Computed values

According to r²SCAN+rVV10 with HSE06 band edges, an I-42d zinc germanium phosphide (100)/Pnma barium iodide (100) stack has a valence band lineup (ZnGeP<sub>2</sub> measured from BaI<sub>2</sub>) of 1.55 eV and a conduction band lineup (ZnGeP<sub>2</sub> measured from BaI<sub>2</sub>) of -0.48 eV.